Calculated properties

compound & case & theory & remark & result \\
\hline
amorphous In-Zn oxide (In:Zn = 5:1) & O atom (bonded to 3 In and 1 Zn; 2.91 Å from the defect) at interstitial H (charge +1; as a hydroxyl; nearest metals Zn at 2.4 Å, In at 2.6 Å, Zn at 2.7 Å, In at 2.7 Å and In at 2.8 Å) & LAK on r2SCAN geometries & such values missed their lab check; a learned potential made the glass & ¹⁷O NMR quadrupolar coupling parameter C_Q 1.56 MHz \\
amorphous 2:1:2 indium-gallium-zinc oxide & O atom (bonded to 1 Ga and 2 Zn; 2.73 Å from the defect) at an O vacancy with one H 2.2 Å away (charge -1; as H on metal; the missing O was bonded to 2 In and 1 Zn; the metals nearest to the vacant site are Zn at 1.7 Å, In at 2.0 Å, In at 2.4 Å, Zn at 2.9 Å and Ga at 3.5 Å) & LAK on r2SCAN geometries & such values missed their lab check; a learned potential made the glass; metals trap two of the electrons, and in HSE06 such forms are almost never as stable as charge +1 & ¹⁷O NMR quadrupolar coupling parameter C_Q 3.48 MHz \\
amorphous 1:1:2 indium-gallium-zinc oxide & O atom (bonded to 2 In and 1 Ga; 3.67 Å from the defect) at interstitial H (charge -1; as a hydroxyl; nearest metals Zn at 2.4 Å, In at 2.6 Å, In at 2.7 Å, Ga at 2.9 Å and Zn at 2.9 Å) & DFT-r2SCAN & such values missed their lab check; a learned potential made the glass; it may ionize in a larger cell; metals trap two of the electrons, and in HSE06 such forms are almost never as stable as charge +1; includes a lasting rearrangement of the glass & ¹⁷O NMR quadrupolar coupling parameter C_Q 3.65 MHz; η$_Q$ 0.77 \\
amorphous indium-zinc oxide (2:1 In:Zn) & O atom (bonded to 2 In and 2 Zn; 2.60 Å from the defect) at interstitial H (charge -1; as a hydroxyl; nearest metals Zn at 2.4 Å, Zn at 2.7 Å, Zn at 2.7 Å, In at 2.8 Å and In at 2.9 Å) & LAK on r2SCAN geometries & such values missed their lab check; a learned potential made the glass; it may ionize in a larger cell; metals trap two of the electrons, and in HSE06 such forms are almost never as stable as charge +1; includes a lasting rearrangement of the glass & ¹⁷O NMR quadrupolar coupling parameter C_Q -2.45 MHz \\
amorphous gallium-zinc oxide (2:1 Ga:Zn) & O atom (bonded to 3 Ga; 3.41 Å from the defect) at interstitial H (charge -1; as a hydroxyl; nearest metals Ga at 2.4 Å, Ga at 2.4 Å, Ga at 2.7 Å, Zn at 2.8 Å and Ga at 3.1 Å) & DFT-r2SCAN & such values missed their lab check; a learned potential made the glass; metals trap two of the electrons; includes a lasting rearrangement of the glass & ¹⁷O NMR quadrupolar coupling parameter C_Q 6.02 MHz; η$_Q$ 0.42 \\
amorphous In-Ga oxide (In:Ga = 1:5) & O atom (bonded to 1 In and 2 Ga at 1.82 to 2.21 Å) (the 3rd highest in coupling of 3 such), defect-free, quenched sample 6 & HSE06 on r2SCAN geometries & such values missed their lab check; a learned potential made the glass & ¹⁷O NMR quadrupolar coupling parameter C_Q 4.42 MHz \\
amorphous In-Ga-Zn oxide (In:Ga:Zn = 1:3:6) & O atom (bonded to 2 Ga and 2 Zn; 3.80 Å from the defect) at interstitial H (charge +1; as a hydroxyl; nearest metals Zn at 2.3 Å, Ga at 2.5 Å, Ga at 2.6 Å, Zn at 2.7 Å and Ga at 3.1 Å) & DFT-r2SCAN & such values missed their lab check; a learned potential made the glass & ¹⁷O NMR quadrupolar coupling parameter C_Q -2.22 MHz; η$_Q$ 0.55 \\
glassy In$_2$O$_3$ & O atom (bonded to 4 In; 3.79 Å from the defect) at interstitial H (charge -1; as H on metal; nearest metals In at 2.1 Å, In at 2.2 Å, In at 2.4 Å, In at 2.5 Å and In at 3.2 Å) & DFT-r2SCAN & such values missed their lab check; a learned potential made the glass; usually not the lowest form at this charge; includes a lasting rearrangement of the glass & ¹⁷O NMR quadrupolar coupling parameter C_Q -2.57 MHz; η$_Q$ 0.88 \\
amorphous In-Ga-Zn oxide (In:Ga:Zn = 3:2:1) & O atom (bonded to 1 In and 2 Ga; 3.89 Å from the defect) at interstitial H (charge -1; as H on metal; nearest metals In at 1.9 Å, In at 1.9 Å, Zn at 2.3 Å, In at 2.7 Å and Ga at 3.3 Å) & HSE06 on r2SCAN geometries & such values missed their lab check; a learned potential made the glass; usually not the lowest form at this charge & ¹⁷O NMR quadrupolar coupling parameter C_Q 5.13 MHz \\
amorphous InGaZnO$_4$ cooled from the melt at 3 K/ps & O atom (bonded to 2 Ga and 1 Zn; 3.14 Å from the defect) at an O vacancy holding one H (charge -1; as H on metal; the missing O was bonded to 1 In, 1 Ga and 1 Zn; nearest metals Zn at 1.7 Å, In at 2.0 Å, Ga at 2.6 Å, Ga at 3.4 Å and Ga at 3.6 Å) & DFT-r2SCAN & such values missed their lab check; a learned potential made the glass; metals trap two of the electrons, and in HSE06 such forms are almost never as stable as charge +1; the sign means little, as η is near 1 & ¹⁷O NMR quadrupolar coupling parameter C_Q -4.36 MHz; η$_Q$ 0.95 \\
amorphous 1:3:2 indium-gallium-zinc oxide & O atom (bonded to 1 In, 1 Ga and 2 Zn at 1.90 to 2.15 Å), no defects, quench #6 & HSE06 on r2SCAN geometries & such values missed their lab check; a learned potential made the glass & ¹⁷O NMR quadrupolar coupling parameter C_Q 3.41 MHz \\
amorphous indium-gallium oxide (1:1 In:Ga) & O atom (bonded to 1 In and 2 Ga; 3.16 Å from the defect) at an O vacancy holding one H (charge -1; as H on metal; the missing O was bonded to 3 In and 1 Ga; nearest metals In at 1.6 Å, Ga at 1.7 Å, In at 2.4 Å, In at 2.4 Å and Ga at 3.6 Å) & HSE06 on r2SCAN geometries & such values missed their lab check; a learned potential made the glass; metals trap two of the electrons, and in HSE06 such forms are almost never as stable as charge +1 & ¹⁷O NMR quadrupolar coupling parameter C_Q 6.12 MHz \\
amorphous gallium-zinc oxide (1:1 Ga:Zn) & O atom (bonded to 2 Ga and 2 Zn at 1.92 to 2.14 Å) (the higher in coupling of 2 such), no defects, quench #4 & HSE06 on r2SCAN geometries & such values missed their lab check; a learned potential made the glass & ¹⁷O NMR quadrupolar coupling parameter C_Q 3.24 MHz \\
amorphous 5:1:6 indium-gallium-zinc oxide & O atom (bonded to 2 In and 2 Zn; 3.83 Å from the defect) at interstitial H (charge +1; as a hydroxyl; nearest metals Ga at 2.4 Å, In at 2.6 Å, Zn at 2.9 Å, In at 3.1 Å and In at 3.2 Å) & HSE06 on r2SCAN geometries & such values missed their lab check; a learned potential made the glass & ¹⁷O NMR quadrupolar coupling parameter C_Q 2.94 MHz \\
amorphous indium-gallium oxide (1:2 In:Ga) & O atom (bonded to 2 In and 1 Ga; 3.08 Å from the defect) at an O vacancy (charge +2; the missing O was bonded to 2 In and 2 Ga; nearest metals Ga at 2.3 Å, In at 2.4 Å, Ga at 2.4 Å, In at 2.4 Å and Ga at 3.3 Å) & HSE06 on r2SCAN geometries & such values missed their lab check; a learned potential made the glass & ¹⁷O NMR quadrupolar coupling parameter C_Q 5.40 MHz \\
amorphous 10:1:1 indium-gallium-zinc oxide & O atom (bonded to 2 In, 1 Ga and 1 Zn; 3.57 Å from the defect) at an O vacancy holding two H (charge +2; as one H on metal and a hydroxyl; the missing O was bonded to 2 In and 1 Ga; nearest metals Ga at 1.8 Å, In at 2.0 Å, In at 2.3 Å, In at 3.2 Å and In at 3.5 Å) & DFT-r2SCAN & such values missed their lab check; a learned potential made the glass & ¹⁷O NMR quadrupolar coupling parameter C_Q 3.31 MHz; η$_Q$ 0.39 \\
amorphous gallium-zinc oxide (5:1 Ga:Zn) & O atom (bonded to 2 Ga and 1 Zn; 3.32 Å from the defect) at an O vacancy holding two H (charge 0; as two H on metals; the missing O was bonded to 3 Ga; nearest metals Ga at 1.7 Å, Ga at 1.9 Å, Ga at 2.1 Å, Zn at 2.9 Å and Ga at 3.0 Å) & LAK on r2SCAN geometries & such values missed their lab check; a learned potential made the glass & ¹⁷O NMR quadrupolar coupling parameter C_Q 4.66 MHz \\
amorphous In-Ga-Zn oxide (In:Ga:Zn = 1:1:4) & O atom (bonded to 1 In, 1 Ga and 1 Zn; 2.69 Å from the defect) at an O vacancy holding two H (charge +2; as one H on metal and a hydroxyl; the missing O was bonded to 2 In and 2 Zn; nearest metals In at 1.9 Å, Zn at 2.1 Å, Zn at 2.2 Å, Ga at 3.1 Å and In at 3.2 Å) & LAK on r2SCAN geometries & such values missed their lab check; a learned potential made the glass & ¹⁷O NMR quadrupolar coupling parameter C_Q -2.80 MHz \\
amorphous 1:2:1 indium-gallium-zinc oxide & O atom (bonded to 2 In and 2 Ga at 1.88 to 2.30 Å), no defects, quench #7 & DFT-r2SCAN & such values missed their lab check; a learned potential made the glass & ¹⁷O NMR quadrupolar coupling parameter C_Q -2.90 MHz; η$_Q$ 0.39 \\
amorphous 2:1:3 indium-gallium-zinc oxide & O atom (bonded to 1 In and 3 Zn; 3.34 Å from the defect) at an O vacancy (charge 0; the missing O was bonded to 2 In, 1 Ga and 1 Zn; nearest metals In at 1.7 Å, Zn at 1.9 Å, Ga at 2.1 Å, In at 2.7 Å and Zn at 3.7 Å) & LAK on r2SCAN geometries & such values missed their lab check; a learned potential made the glass & ¹⁷O NMR quadrupolar coupling parameter C_Q 1.52 MHz \\
amorphous indium-zinc oxide (1:2 In:Zn) & O atom (bonded to 1 In and 3 Zn at 1.95 to 2.17 Å), no defects, quench #7 & HSE06 on r2SCAN geometries & such values missed their lab check; a learned potential made the glass & ¹⁷O NMR quadrupolar coupling parameter C_Q -2.02 MHz \\
amorphous gallium-zinc oxide (1:2 Ga:Zn) & O atom (bonded to 2 Ga and 1 Zn; 3.51 Å from the defect) at an O vacancy (charge 0; the missing O was bonded to 3 Ga and 1 Zn; nearest metals Ga at 1.6 Å, Ga at 1.7 Å, Ga at 2.1 Å, Zn at 2.4 Å and Ga at 3.1 Å) & DFT-r2SCAN & such values missed their lab check; a learned potential made the glass & ¹⁷O NMR quadrupolar coupling parameter C_Q 5.59 MHz; η$_Q$ 0.88 \\
amorphous indium-zinc oxide (1:1 In:Zn) & O atom (bonded to 2 In and 2 Zn; 2.90 Å from the defect) at an O vacancy (charge 0; the missing O was bonded to 3 In and 1 Zn; nearest metals Zn at 1.6 Å, In at 2.0 Å, In at 2.0 Å, In at 2.9 Å and In at 3.1 Å) & HSE06 on r2SCAN geometries & such values missed their lab check; a learned potential made the glass & ¹⁷O NMR quadrupolar coupling parameter C_Q 2.35 MHz \\
amorphous indium-zinc oxide (1:3 In:Zn) & O atom (bonded to 4 Zn at 1.88 to 1.99 Å) (the higher in coupling of 2 such), no defects, quench #6 & HSE06 on r2SCAN geometries & such values missed their lab check; a learned potential made the glass; the sign means little, as η is near 1 & ¹⁷O NMR quadrupolar coupling parameter C_Q 2.00 MHz \\
amorphous In-Ga-Zn oxide (In:Ga:Zn = 2:1:1) & O atom (bonded to 3 In and 1 Ga; 3.88 Å from the defect) at interstitial H (charge -1; as a hydroxyl; nearest metals In at 2.4 Å, Ga at 2.5 Å, In at 2.8 Å, In at 2.8 Å and In at 3.2 Å) & HSE06 on r2SCAN geometries & such values missed their lab check; a learned potential made the glass; it may ionize in a larger cell; metals trap two of the electrons, and in HSE06 such forms are almost never as stable as charge +1; includes a lasting rearrangement of the glass; the sign means little, as η is near 1 & ¹⁷O NMR quadrupolar coupling parameter C_Q -2.35 MHz \\
glassy Ga$_2$O$_3$ & O atom (bonded to 3 Ga; 3.65 Å from the defect) at an O vacancy holding two H (charge 0; as two H on metals; the missing O was bonded to 3 Ga; nearest metals Ga at 1.9 Å, Ga at 2.2 Å, Ga at 2.6 Å, Ga at 2.7 Å and Ga at 2.9 Å) & LAK on r2SCAN geometries & such values missed their lab check; a learned potential made the glass & ¹⁷O NMR quadrupolar coupling parameter C_Q 4.49 MHz \\
amorphous gallium-zinc oxide (1:5 Ga:Zn) & O atom (neighbours Ga at 1.78 Å (which has 4 O), Ga at 1.79 Å (4 O); 3.28 Å from the defect) at an O vacancy holding one H (charge -1; as H on metal; the missing O was bonded to 2 Ga and 1 Zn; nearest metals Ga at 1.6 Å, Zn at 2.0 Å, Ga at 2.9 Å, Zn at 3.0 Å and Zn at 3.3 Å) & DFT-r2SCAN & such values missed their lab check; a learned potential made the glass; metals trap two of the electrons, and in HSE06 such forms are almost never as stable as charge +1 & ¹⁷O NMR quadrupolar coupling parameter C_Q -5.50 MHz; η$_Q$ 0.77 \\
amorphous indium-gallium oxide (2:1 In:Ga) & O atom (bonded to 4 In at 2.11 to 2.26 Å), no defects, quench #6 & HSE06 on r2SCAN geometries & such values missed their lab check; a learned potential made the glass & ¹⁷O NMR quadrupolar coupling parameter C_Q 1.57 MHz \\
amorphous 3:1:1 indium-gallium-zinc oxide & O atom (bonded to 1 In, 2 Ga and 1 Zn; 3.68 Å from the defect) at an O vacancy with one H 3.6 Å away (charge -1; as H on metal; the missing O was bonded to 2 In and 1 Zn; the metals nearest to the vacant site are In at 1.6 Å, In at 2.1 Å, In at 2.2 Å, Zn at 2.6 Å and Zn at 3.1 Å) & LAK on r2SCAN geometries & such values missed their lab check; a learned potential made the glass; it may ionize in a larger cell; metals trap two of the electrons, and in HSE06 such forms are almost never as stable as charge +1 & ¹⁷O NMR quadrupolar coupling parameter C_Q -2.37 MHz \\
amorphous 2:3:1 indium-gallium-zinc oxide & O atom (bonded to 2 In and 1 Ga; 1.74 Å from the defect) at interstitial H (charge -1; as a hydroxyl; nearest metals In at 2.6 Å, Ga at 2.6 Å, In at 2.7 Å, Ga at 2.8 Å and In at 2.8 Å) & LAK on r2SCAN geometries & such values missed their lab check; a learned potential made the glass; metals trap two of the electrons, and in HSE06 such forms are almost never as stable as charge +1; includes a lasting rearrangement of the glass & ¹⁷O NMR quadrupolar coupling parameter C_Q 3.32 MHz \\
amorphous 4:1:1 indium-gallium-zinc oxide & O atom (bonded to 2 In and 1 Ga; 3.82 Å from the defect) at an O vacancy (charge +2; the missing O was bonded to 2 In and 1 Ga; nearest metals In at 2.0 Å, Ga at 2.1 Å, In at 2.7 Å, Zn at 3.1 Å and Ga at 3.1 Å) & DFT-r2SCAN & such values missed their lab check; a learned potential made the glass & ¹⁷O NMR quadrupolar coupling parameter C_Q 4.44 MHz; η$_Q$ 0.36 \\
amorphous In-Ga-Zn oxide (In:Ga:Zn = 1:4:1) & O atom (bonded to 1 In and 2 Ga; 3.53 Å from the defect) at an O vacancy (charge +2; the missing O was bonded to 1 In and 2 Ga; nearest metals Ga at 2.1 Å, In at 2.1 Å, Ga at 2.6 Å, Ga at 3.0 Å and In at 3.5 Å) & LAK on r2SCAN geometries & such values missed their lab check; a learned potential made the glass & ¹⁷O NMR quadrupolar coupling parameter C_Q 4.91 MHz \\